DFT-r2SCAN gives Ba₃BiO₆ (P2₁/c, monoclinic) a theoretical band gap of 0.00 eV.
DFT-r2SCAN predicts that NdB2C2 (P4/mbm) (remark: 4f levels left out) has a theoretical band gap of 0.00 eV.
DFT-r2SCAN predicts that TaSbO5 (C2/c) has a theoretical band gap of 3.27 eV.
r2SCAN+U predicts that FO₂W (C2/c, monoclinic) has a theoretical band gap of 0.51 eV.